PBEsol+DMFT run on MnNi3Zn2 in P-3m1, (10-10) facet, 3.5 Å slab finished: largest long-lived d-shell local moment in the paramagnetic state = 3.902 μ_B, highest instantaneous on-site magnetic moment of the d electrons = 3.982 μ_B
PBEsol+DMFT run on CsCl-type TiRu, Mn incorporated on the Ru sublattice (MnRu), 1 in every 16 substituted finished: largest long-lived d-shell local moment in the paramagnetic state = 0.067 μ_B, highest instantaneous on-site magnetic moment of the d electrons = 1.870 μ_B
PBEsol+DMFT run on PdFeOTe in P4/nmm, (100) facet, 7.7 Å slab finished: largest long-lived d-shell local moment in the paramagnetic state = 3.360 μ_B, highest instantaneous on-site magnetic moment of the d electrons = 3.457 μ_B
PBEsol+DMFT run on Zr4CoAg in P4/mmm finished: largest long-lived d-shell local moment in the paramagnetic state = 0.499 μ_B, highest instantaneous on-site magnetic moment of the d electrons = 1.493 μ_B, mass enhancement m*/m = 1.383
PBEsol+DMFT run on NbAlC in P4/nmm, (110) surface, 4.4 Å film finished: largest long-lived d-shell local moment in the paramagnetic state = 0.094 μ_B, highest instantaneous on-site magnetic moment of the d electrons = 1.688 μ_B, mass enhancement m*/m = 1.060
PBEsol+DMFT run on Rb2VMnF6 in Fm-3m, Zr incorporated on the vanadium sublattice (Zr_V), 1 in every 4 substituted finished: largest long-lived d-shell local moment in the paramagnetic state = 4.929 μ_B, highest instantaneous on-site magnetic moment of the d electrons = 4.936 μ_B
PBEsol+DMFT run on Mn6FeCo3Ge6 in P312 finished: largest long-lived d-shell local moment in the paramagnetic state = 2.690 μ_B, highest instantaneous on-site magnetic moment of the d electrons = 3.079 μ_B
PBEsol+DMFT run on Co6NiGe4 in P3m1 finished: largest long-lived d-shell local moment in the paramagnetic state = 0.549 μ_B, highest instantaneous on-site magnetic moment of the d electrons = 1.508 μ_B